Calculations on a neutral vacant magnesium site (Va_Mg) (site 4 of 5) in anti-B-sesquioxide-type magnesium nitride (45-atom cell, Mg-rich) with r²SCAN+D3(BJ) (remark: doubtful: it includes the strain energy of another functional's geometry) yield a formation energy of 5.13 eV.
Calculations on CRh2RuY (P4/mmm) with HSE06 hybrid DFT (remark: doubtful: the average over energy may be far from the value at the Fermi level itself, and can even change the other way) yield a density of states within about 0.4 eV of the Fermi level of 0.436 states/eV per atom.
With HSE06+D3(BJ), we obtain for CNb2SSe (P3m1) a density of states within about 0.4 eV of the Fermi level of 0.212 states/eV per atom.
With GGA-PBEsol, we obtain for zinc replacing cobalt (Zn_Co) (6-fold site) in inverse spinel nickel cobaltite (Imma) (1 in 8) (remark: doubtful) a density of states within about 0.4 eV of the Fermi level of 0.495 states/eV per atom, a spin polarisation near the Fermi level of -60.16 %, a net spin moment of the cell of 9 μB and a largest spin moment on one atom of 2.323 μB.
With HSE06 hybrid DFT, we obtain for the (100) surface of Cs2ZnSnTe4 (I-42m) (9.0 Å film) a surface energy of 0.14 J/m².
With HSE06 hybrid DFT, we obtain for strontium replacing barium (Sr_Ba) in Ruddlesden-Popper barium orthostannate (1 in 10) a calculated widest gap near the Fermi level of 4.463 eV and a calculated gap between filled and empty levels of 4.463 eV.
Calculations on In3Rh2Sc3 (P-62m) with r²SCAN+SOC yield a volume of 19.7 Å³ per atom.
Calculations on hafnium replacing yttrium (Hf_Y) in La2Mg5Y (C2/m) (1 in 4) with WC (remark: doubtful: it includes the strain energy of another functional's geometry) yield a substitution energy of 1.06 eV.